With SevenNet-l3i5 (machine-learned potential), we obtain for Cs$_2$ClBr (space group No. 225) a G$_{Hill}$ of 5.83 GPa, a VRH Young's modulus of 15.34 GPa, a single-crystal elastic constant C11 of 28.99 GPa, a single-crystal elastic constant C12 of 6.25 GPa, a single-crystal elastic constant C44 of 3.60 GPa and a Voigt-Reuss-Hill Poisson ratio ν$_{VRH}$ of 0.315. Calculations on Sr$_2$HfTiO$_6$ (space group No. 38) (initial space group Amm2) with GGA-PBEsol yield a G$_{Hill}$ of 74.12 GPa, a VRH Young's modulus of 190.3 GPa, a Voigt-Reuss-Hill Poisson ratio ν$_{VRH}$ of 0.284, a longitudinal wave velocity of the polycrystalline aggregate of 6.212 km s⁻¹ and a shear sound speed (polycrystalline) of 3.414 km s⁻¹.